Calculations on the band of the rock of CH3 bonded to N (mixed with the antisymmetric N-C stretch of CH3 bonded to N; the 3rd highest in wavenumber of 3 such; 6 modes per cell) at the reacting site after the step Ge-O-H* + Hf(NMe2)4 → Ge-O-Hf(NMe2)3* + HNMe2 (earlier: GeCl4 binds at O-H and loses Cl as HCl, then H2O replaces the grafted group's Cl with OH, releasing HCl (three times)) on α-cristobalite SiO2(101) slab bearing 4.9 single silanols (≡Si-OH) per square nanometer of surface (in-plane cell area of 1.6 nm²) with rev-vdW-DF2 (remark: not checked against measurements; the product may have lower forms) yield an absolute IR intensity A per cell (E-field perpendicular to the surface) of 3.9 km/mol.